Calculated properties

* CaRh$_{2}$B$_{2}$ (space group Fddd), (111)-oriented surface, slab: large: RPBE H adsorption energy (RPBE) -0.61 eV, N adsorption energy (RPBE) -1.04 eV, hydrogen adsorption energy minus nitrogen adsorption energy calculated with the RPBE functional 0.43 eV
* CaCu$_{11}$ (space group I4$_{1}$/amd): RPBE (remark: relaxed again to a volume 8% larger than its try's) H adsorption energy (RPBE) -0.22 eV, E$_{ads}$ of CO (RPBE) -0.82 eV
* GaCo2Dy (space group #51), (001) face: RPBE H adsorption energy (RPBE) -0.23 eV, N adsorption energy (RPBE) -0.33 eV, hydrogen adsorption energy minus nitrogen adsorption energy calculated with the RPBE functional 0.10 eV
* Na$_{3}$IrHg$_{2}$Sn$_{3}$ (space group P$\bar{6}$2m), (10$\bar{1}$0)-oriented surface, slab: large: RPBE (remark: relaxed again to a volume 11% larger than its try's) H adsorption energy (RPBE) -0.06 eV, E$_{ads}$ of CH$_{3}$ (RPBE) 0.86 eV, E$_{ads}$(H) − E$_{ads}$(CH$_{3}$) (RPBE) -0.92 eV
* LaYSn6 (space group Fm-3m), (111) surface, slab: large: RPBE H adsorption energy (RPBE) 0.41 eV, E$_{ads}$ of CO (RPBE) -0.64 eV, E$_{ads}$(H) − E$_{ads}$(CO) (RPBE) 1.05 eV
* ScTiN$_{2}$ (space group R$\bar{3}$m), (10$\bar{1}$4)-oriented surface: RPBE H adsorption energy (RPBE) 0.57 eV
* HfTa2C3 (space group Immm): RPBE H adsorption energy (RPBE) 0.32 eV
* Mn3SnC (space group Pm-3m), (100) surface, slab: large: RPBE (remark: relaxed again into space group R-3m, with a volume 8% smaller than its try's) H adsorption energy (RPBE) -0.14 eV, Cl adsorption energy (RPBE) -1.11 eV, hydrogen adsorption energy minus chlorine adsorption energy calculated with the RPBE functional 0.97 eV